DFT results

| crystal | system | theory | remark | result |
|---|---|---|---|---|
| the reaction Ru(CH2CHCHCH2)(PhEt)* → Ru(cyclo[C(CHCH3)CHCHCHCHCH])(CH2CHCHCH2)* + H* on Ru(0001) | PhEt: ethylbenzene | harmonic transition-state theory on optB88-vdW//rev-vdW-DF2 | the same calculation in rev-vdW-DF2 missed its lab check on barriers; a bond is so stretched that an adsorbate may be little more than its pieces; the barrier may be far too high, as the path may not begin at the reactant's lowest pose | log10 of the forward rate constant in s⁻¹ at 200 °C 6.3; log10 of the forward rate constant in s⁻¹ at 300 °C 7.3; log10 of the forward rate constant in s⁻¹ at 400 °C 8.1 |
| surface reaction N2H4(ads) → 2 NH2(ads) on Ir(111) with 1.9 preadsorbed Cp ligands per nm² | cell cross-section 1.61 nm^2 | harmonic transition-state theory on r2SCAN+rVV10//rev-vdW-DF2 | the same calculation in rev-vdW-DF2 missed its lab check on clean surfaces' barriers; the layer has a lower arrangement that the search missed | log10 of the forward rate constant in s⁻¹ at 200 °C 8.3; log10 of the forward rate constant in s⁻¹ at 300 °C 8.9; log10 of the forward rate constant in s⁻¹ at 400 °C 9.4 |
| reaction CH3OH* + I* → CH3O* + HI* on Mo(110) precovered with 5.3 I per nm² | cell cross-section 1.12 nm^2 | harmonic transition-state theory on RPBE//rev-vdW-DF2 | the layer rearranges into a higher form than its reference, and a lower one may exist | base-10 logarithm of the per-site forward rate constant in s⁻¹ at 200 °C and unit coverages -3.3; base-10 logarithm of the per-site forward rate constant in s⁻¹ at 300 °C and unit coverages -0.5; base-10 logarithm of the per-site forward rate constant in s⁻¹ at 400 °C and unit coverages 1.4; log10 kb (s⁻¹ per site, unit coverages) at 300 °C 6.1 |
| surface reaction AlCl* + H* = Al* + HCl* on the Al/Ru-terminated (110) facet of RuAl | - | harmonic transition-state theory on RPBE//rev-vdW-DF2 | the path's real top is probably higher; only an estimate, as no saddle converged | base-10 logarithm of the per-site forward rate constant in s⁻¹ at 200 °C and unit coverages -10.0; base-10 logarithm of the per-site forward rate constant in s⁻¹ at 300 °C and unit coverages -5.8; base-10 logarithm of the per-site forward rate constant in s⁻¹ at 400 °C and unit coverages -2.7; log10 kb (s⁻¹ per site, unit coverages) at 300 °C 13.1 |